Calculated properties

trigonal CoSe2 (cobalt diselenide) (#164), 2D sheet, 3 layers; TM; vacuum work function: 5.5 eV
rhombohedral BaSrPdAl(11-20) surface (#160), 8.8 Å film; r²SCAN+D3(BJ); vacuum work function: 2.8 eV
tetragonal Co2ZnAl3(110) surface (#123), 6.1 Å film; DFT-PBEsol; vacuum work function: 4.7 eV
hexagonal Ti2CoGa3(10-10) surface (#194), 4.3 Å film; r²SCAN+rVV10; vacuum work function: 4.1 eV
UBN (Cmcm), (100) surface, 3.5 Å film; DFT-PBEsol; vacuum work function: 3.2 eV
LaSnO (P4/nmm), (100) surface, 6.1 Å film; DFT-HSE06; vacuum work function: 2.7 eV
TaW4 (I4/m), (100) surface, 7.1 Å film; DFT-PBEsol; vacuum work function: 4.5 eV
tetragonal WRu3(100) surface (#139), 7.6 Å film; DFT-PBEsol; vacuum work function: 4.8 eV